GGA-PBE predicts that PbSnSTe [No. 123] has an E_form of -0.31 eV per atom.